- SrMgF4 in Pmn21: LDA electron band mass 0.50 m_0